DFT results

Task: estimate the HSE06 + spin-orbit coupling result for the ZnCdTe (Zn content 12.5%)/Zn0.5Mg0.5S0.125Te0.875 interface, (001) orientation, at the in-plane lattice constant of Zn0.25Cd0.75Te.
Answer: conduction band lineup (Zn0.5Mg0.5S0.125Te0.875 measured from Zn0.125Cd0.875Te) 0.607 eV, valence band lineup (Zn0.125Cd0.875Te measured from Zn0.5Mg0.5S0.125Te0.875) 0.261 eV, theoretical energy gap of Zn0.125Cd0.875Te 1.30 eV and theoretical energy gap of Zn0.5Mg0.5S0.125Te0.875 2.17 eV

Q: What does HSE06 + spin-orbit coupling give for the ZnTe/MgSeTe (Te content 43.75%) interface, (110) orientation, at the in-plane lattice constant of ZnTe?
A: The conduction band lineup (MgSe0.5625Te0.4375 measured from ZnTe) is -0.114 eV, the valence band lineup (ZnTe measured from MgSe0.5625Te0.4375) is 1.01 eV, the theoretical energy gap of ZnTe is 1.99 eV and the theoretical energy gap of MgSe0.5625Te0.4375 is 2.88 eV.

Q: What does HSE06 + spin-orbit coupling give for the In0.125Al0.375Ga0.5As0.1875Sb0.8125/In0.1875Al0.8125As0.125Sb0.875 interface, (001) orientation, at the in-plane lattice constant of In0.3125Ga0.6875Sb?
A: The conduction band lineup (In0.1875Al0.8125As0.125Sb0.875 measured from In0.125Al0.375Ga0.5As0.1875Sb0.8125) is 0.474 eV, the valence band lineup (In0.125Al0.375Ga0.5As0.1875Sb0.8125 measured from In0.1875Al0.8125As0.125Sb0.875) is 0.229 eV, the theoretical energy gap of In0.125Al0.375Ga0.5As0.1875Sb0.8125 is 0.663 eV and the theoretical energy gap of In0.1875Al0.8125As0.125Sb0.875 is 1.37 eV.

Q: What does HSE06 + spin-orbit coupling give for GaSb/Al0.1875Ga0.8125Sb on GaSb(001)?
A: The conduction band lineup (Al0.1875Ga0.8125Sb measured from GaSb) is 0.127 eV, the valence band lineup (GaSb measured from Al0.1875Ga0.8125Sb) is 0.0837 eV, the theoretical energy gap of GaSb is 0.589 eV and the theoretical energy gap of Al0.1875Ga0.8125Sb is 0.800 eV.

Task: estimate the HSE06 + spin-orbit coupling result for the In0.375Ga0.625As0.8125Sb0.1875/Al0.1875Ga0.8125As0.5Sb0.5 interface, (110) orientation, at the in-plane lattice constant of GaAs0.625Sb0.375.
Answer: conduction band lineup (Al0.1875Ga0.8125As0.5Sb0.5 measured from In0.375Ga0.625As0.8125Sb0.1875) 0.535 eV, valence band lineup (In0.375Ga0.625As0.8125Sb0.1875 measured from Al0.1875Ga0.8125As0.5Sb0.5) -0.0711 eV, theoretical energy gap of In0.375Ga0.625As0.8125Sb0.1875 0.573 eV and theoretical energy gap of Al0.1875Ga0.8125As0.5Sb0.5 1.04 eV

Q: What does HSE06 + spin-orbit coupling give for the GaN/In0.3125Al0.1875Ga0.5N interface, (0001) orientation, at the in-plane lattice constant of In0.25Ga0.75N?
A: The conduction band lineup (In0.3125Al0.1875Ga0.5N measured from GaN) is -0.457 eV, the theoretical energy gap of GaN is 2.83 eV and the theoretical energy gap of In0.3125Al0.1875Ga0.5N is 2.34 eV.

Q: What does HSE06 + spin-orbit coupling give for the AlAsP (P content 62.5%)/GaAsP (P content 62.5%) interface, (001) orientation, at the in-plane lattice constant of AlP?
A: The conduction band lineup (GaAs0.375P0.625 measured from AlAs0.375P0.625) is 0.581 eV, the valence band lineup (AlAs0.375P0.625 measured from GaAs0.375P0.625) is -0.585 eV, the theoretical energy gap of AlAs0.375P0.625 is 1.95 eV and the theoretical energy gap of GaAs0.375P0.625 is 1.95 eV.

Task: estimate the HSE06 + spin-orbit coupling result for Si0.53125Ge0.46875/Si0.40625Ge0.59375 on Si0.25Ge0.75(001).
Answer: conduction band lineup (Si0.40625Ge0.59375 measured from Si0.53125Ge0.46875) 0.125 eV, valence band lineup (Si0.53125Ge0.46875 measured from Si0.40625Ge0.59375) -0.0727 eV, theoretical energy gap of Si0.53125Ge0.46875 0.807 eV and theoretical energy gap of Si0.40625Ge0.59375 0.860 eV

Q: What does HSE06 + spin-orbit coupling give for the InGaN (In content 6.25%)/AlGaN (Al content 12.5%) interface, (0001) orientation, at the in-plane lattice constant of GaN?
A: The conduction band lineup (Al0.125Ga0.875N measured from In0.0625Ga0.9375N) is 0.320 eV, the theoretical energy gap of In0.0625Ga0.9375N is 2.96 eV and the theoretical energy gap of Al0.125Ga0.875N is 3.47 eV.

Task: estimate the HSE06 + spin-orbit coupling result for the InGaAs (In content 31.25%)/Al0.8125Ga0.1875As0.6875Sb0.3125 interface, (001) orientation, at the in-plane lattice constant of GaAs.
Answer: conduction band lineup (Al0.8125Ga0.1875As0.6875Sb0.3125 measured from In0.3125Ga0.6875As) 0.443 eV, valence band lineup (In0.3125Ga0.6875As measured from Al0.8125Ga0.1875As0.6875Sb0.3125) -0.00128 eV, theoretical energy gap of In0.3125Ga0.6875As 0.878 eV and theoretical energy gap of Al0.8125Ga0.1875As0.6875Sb0.3125 1.32 eV

Q: What does HSE06 + spin-orbit coupling give for the Al0.25Ga0.75As0.75P0.25/AlGaAs (Al content 93.75%) interface, (110) orientation, at the in-plane lattice constant of AlAs0.8125P0.1875?
A: The conduction band lineup (Al0.9375Ga0.0625As measured from Al0.25Ga0.75As0.75P0.25) is -0.200 eV, the valence band lineup (Al0.25Ga0.75As0.75P0.25 measured from Al0.9375Ga0.0625As) is 0.273 eV, the theoretical energy gap of Al0.25Ga0.75As0.75P0.25 is 1.85 eV and the theoretical energy gap of Al0.9375Ga0.0625As is 1.92 eV.

Task: estimate the HSE06 + spin-orbit coupling result for the ZnTe/CdS interface, (110) orientation, at the in-plane lattice constant of InP.
Answer: conduction band lineup (CdS measured from ZnTe) -1.46 eV, valence band lineup (ZnTe measured from CdS) 1.57 eV, theoretical energy gap of ZnTe 1.97 eV and theoretical energy gap of CdS 2.09 eV

Task: estimate the HSE06 + spin-orbit coupling result for the InGaAs (In content 31.25%)/In0.8125Al0.0625Ga0.125As interface, (001) orientation, at the in-plane lattice constant of InP.
Answer: conduction band lineup (In0.8125Al0.0625Ga0.125As measured from In0.3125Ga0.6875As) -0.0870 eV, valence band lineup (In0.3125Ga0.6875As measured from In0.8125Al0.0625Ga0.125As) 0.0200 eV, theoretical energy gap of In0.3125Ga0.6875As 0.589 eV and theoretical energy gap of In0.8125Al0.0625Ga0.125As 0.522 eV

Q: What does HSE06 + spin-orbit coupling give for Al0.4375Ga0.5625As/Al0.1875Ga0.8125As on GaAs(001)?
A: The conduction band lineup (Al0.1875Ga0.8125As measured from Al0.4375Ga0.5625As) is -0.236 eV, the valence band lineup (Al0.4375Ga0.5625As measured from Al0.1875Ga0.8125As) is -0.145 eV, the theoretical energy gap of Al0.4375Ga0.5625As is 1.92 eV and the theoretical energy gap of Al0.1875Ga0.8125As is 1.53 eV.

Q: What does HSE06 + spin-orbit coupling give for the In0.1875Al0.75Ga0.0625As/Al0.4375Ga0.5625As0.8125Sb0.1875 interface, (001) orientation, at the in-plane lattice constant of GaAs?
A: The conduction band lineup (Al0.4375Ga0.5625As0.8125Sb0.1875 measured from In0.1875Al0.75Ga0.0625As) is 0.143 eV, the valence band lineup (In0.1875Al0.75Ga0.0625As measured from Al0.4375Ga0.5625As0.8125Sb0.1875) is -0.438 eV, the theoretical energy gap of In0.1875Al0.75Ga0.0625As is 1.84 eV and the theoretical energy gap of Al0.4375Ga0.5625As0.8125Sb0.1875 is 1.55 eV.

Task: estimate the a dielectric-dependent hybrid + spin-orbit coupling result for AgNbO3/BiAl0.25Sc0.75O3 on SrTiO3(001) (remark: this method failed a lab check: barrier for electrons).
Answer: conduction band lineup (BiAl0.25Sc0.75O3 measured from AgNbO3) 1.24 eV